{"formula": "wurtzite GaP", "sg": "P63mc", "case": "at 600 K", "xc": "DFT (r2SCAN)", "frequency below which heat is carried (50%) [cm-1]": 66, "frequency below which heat is carried (90%) [cm-1]": 116}
{"formula": "As1 P1 Sr3", "sg": "P2₁/c, monoclinic", "case": "evaluated at temperature T = 300 K", "xc": "r2SCAN+rVV10", "frequency below which heat is carried (50%) [cm-1]": 33, "frequency below which heat is carried (90%) [cm-1]": 120}
{"formula": "Mg1 Sn5 Te6", "sg": "C2/m, monoclinic", "case": "evaluated at temperature T = 300 K", "xc": "r2SCAN+rVV10", "frequency below which heat is carried (50%) [cm-1]": 34, "frequency below which heat is carried (90%) [cm-1]": 82}
{"formula": "Se1 Zn1", "sg": "R3m, rhombohedral", "case": "evaluated at temperature T = 300 K", "xc": "DFT (r2SCAN)", "frequency below which heat is carried (50%) [cm-1]": 43, "frequency below which heat is carried (90%) [cm-1]": 104}
{"formula": "Bi1 La3 O3", "sg": "C2/m, monoclinic", "case": "evaluated at temperature T = 300 K", "xc": "DFT (r2SCAN)", "frequency below which heat is carried (50%) [cm-1]": 38, "frequency below which heat is carried (90%) [cm-1]": 119}
{"formula": "Cr1 Fe1 O12 V4", "sg": "C2, monoclinic", "case": "evaluated at temperature T = 300 K", "xc": "r2SCAN+U", "frequency below which heat is carried (50%) [cm-1]": 56, "frequency below which heat is carried (90%) [cm-1]": 144}
{"formula": "GdLu7O12", "sg": "I212121", "case": "at 300 K", "xc": "DFT (r2SCAN)", "frequency below which heat is carried (50%) [cm-1]": 47, "frequency below which heat is carried (90%) [cm-1]": 114}
{"formula": "wurtzite AlSb", "sg": "P63mc", "case": "at 600 K", "xc": "r2SCAN+rVV10", "frequency below which heat is carried (50%) [cm-1]": 55, "frequency below which heat is carried (90%) [cm-1]": 100}
{"formula": "Ba1 Ga2 Se6 Si1", "sg": "P1, triclinic", "case": "evaluated at temperature T = 600 K", "xc": "r2SCAN+rVV10", "frequency below which heat is carried (50%) [cm-1]": 30, "frequency below which heat is carried (90%) [cm-1]": 105}
{"formula": "CdGa4As4Se", "sg": "R3m", "case": "at 600 K", "xc": "DFT (r2SCAN)", "frequency below which heat is carried (50%) [cm-1]": 67, "frequency below which heat is carried (90%) [cm-1]": 124}
{"formula": "K1 O3 Pd1 Sm1", "sg": "C2/m, monoclinic", "case": "evaluated at temperature T = 300 K", "xc": "DFT (r2SCAN)", "frequency below which heat is carried (50%) [cm-1]": 51, "frequency below which heat is carried (90%) [cm-1]": 197}
{"formula": "tetragonal NbO(PO₄)", "case": "evaluated at temperature T = 600 K", "xc": "DFT (r2SCAN)", "frequency below which heat is carried (50%) [cm-1]": 104, "frequency below which heat is carried (90%) [cm-1]": 791}
{"formula": "Br2 Ni5 O12 Se4", "sg": "P1̄, triclinic", "case": "evaluated at temperature T = 300 K", "xc": "r2SCAN+U", "frequency below which heat is carried (50%) [cm-1]": 41, "frequency below which heat is carried (90%) [cm-1]": 153}
{"formula": "Cu2CdGeSe2S2", "sg": "C2", "case": "at 300 K", "xc": "DFT (r2SCAN)", "frequency below which heat is carried (50%) [cm-1]": 27, "frequency below which heat is carried (90%) [cm-1]": 57}
{"formula": "B4 O12 Sc3 Y1", "sg": "P1̄, triclinic", "case": "evaluated at temperature T = 300 K", "xc": "DFT (r2SCAN)", "frequency below which heat is carried (50%) [cm-1]": 93, "frequency below which heat is carried (90%) [cm-1]": 241}
{"formula": "cubic diamond (C)", "case": "evaluated at temperature T = 600 K", "xc": "DFT (r2SCAN)", "frequency below which heat is carried (50%) [cm-1]": 644, "frequency below which heat is carried (90%) [cm-1]": 908}
{"formula": "rocksalt CaS", "case": "evaluated at temperature T = 300 K", "xc": "DFT (r2SCAN)", "frequency below which heat is carried (50%) [cm-1]": 132, "frequency below which heat is carried (90%) [cm-1]": 212}
{"formula": "double perovskite NaGdMgWO₆", "case": "evaluated at temperature T = 300 K", "xc": "DFT (r2SCAN)", "frequency below which heat is carried (50%) [cm-1]": 52, "frequency below which heat is carried (90%) [cm-1]": 118}
{"formula": "Mg2 N1 Na2 O9 P3", "sg": "P2₁3, cubic", "case": "evaluated at temperature T = 300 K", "xc": "DFT (r2SCAN)", "frequency below which heat is carried (50%) [cm-1]": 45, "frequency below which heat is carried (90%) [cm-1]": 98}
{"formula": "Cs2 Pd3 S4", "sg": "Fmmm, orthorhombic", "case": "evaluated at temperature T = 300 K", "xc": "r2SCAN+rVV10", "frequency below which heat is carried (50%) [cm-1]": 59, "frequency below which heat is carried (90%) [cm-1]": 139}
{"formula": "Al1 Fe1 Hf1 Ir1", "sg": "F4̄3m, cubic", "case": "evaluated at temperature T = 300 K", "xc": "DFT (r2SCAN)", "frequency below which heat is carried (50%) [cm-1]": 82, "frequency below which heat is carried (90%) [cm-1]": 137}
{"formula": "K6InTe4Cl", "sg": "P63mc", "case": "at 300 K", "xc": "r2SCAN+rVV10", "frequency below which heat is carried (50%) [cm-1]": 21, "frequency below which heat is carried (90%) [cm-1]": 80}
{"formula": "Ag2In2Te3Se", "sg": "C2", "case": "at 300 K", "xc": "r2SCAN+rVV10", "frequency below which heat is carried (50%) [cm-1]": 18, "frequency below which heat is carried (90%) [cm-1]": 70}
{"formula": "Fe2 Mg3 O7", "sg": "Cmc2₁, orthorhombic", "case": "evaluated at temperature T = 300 K", "xc": "r2SCAN+U", "frequency below which heat is carried (50%) [cm-1]": 73, "frequency below which heat is carried (90%) [cm-1]": 281}
{"formula": "Li1 Ni2 O10 P3", "sg": "P2₁/m, monoclinic", "case": "evaluated at temperature T = 300 K", "xc": "r2SCAN+U", "frequency below which heat is carried (50%) [cm-1]": 72, "frequency below which heat is carried (90%) [cm-1]": 163}
{"formula": "BaTe", "sg": "Pm-3m", "case": "at 300 K", "xc": "r2SCAN+rVV10", "frequency below which heat is carried (50%) [cm-1]": 46, "frequency below which heat is carried (90%) [cm-1]": 80}
{"formula": "Ba1 Ca4 Cu2 N4", "sg": "P4/ncc, tetragonal", "case": "evaluated at temperature T = 300 K", "xc": "DFT (r2SCAN)", "frequency below which heat is carried (50%) [cm-1]": 51, "frequency below which heat is carried (90%) [cm-1]": 156}
{"formula": "Ba3 Mn1 O9 Sb2", "sg": "P3̄m1, trigonal", "case": "evaluated at temperature T = 600 K", "xc": "r2SCAN+U", "frequency below which heat is carried (50%) [cm-1]": 63, "frequency below which heat is carried (90%) [cm-1]": 286}
{"formula": "PdSn4", "sg": "Ccce", "case": "at 300 K", "xc": "DFT (r2SCAN)", "frequency below which heat is carried (50%) [cm-1]": 28, "frequency below which heat is carried (90%) [cm-1]": 79}
{"formula": "Ca2VO4Cl", "sg": "Pbcm", "case": "at 300 K", "xc": "DFT (r2SCAN)", "frequency below which heat is carried (50%) [cm-1]": 74, "frequency below which heat is carried (90%) [cm-1]": 272}
{"formula": "Cr3 Se8 Sn2", "sg": "C2/m, monoclinic", "case": "evaluated at temperature T = 300 K", "xc": "DFT (r2SCAN)", "frequency below which heat is carried (50%) [cm-1]": 35, "frequency below which heat is carried (90%) [cm-1]": 86}
{"formula": "alpha-Gd₂Si₂O₇", "case": "evaluated at temperature T = 600 K", "xc": "DFT (r2SCAN)", "frequency below which heat is carried (50%) [cm-1]": 67, "frequency below which heat is carried (90%) [cm-1]": 361}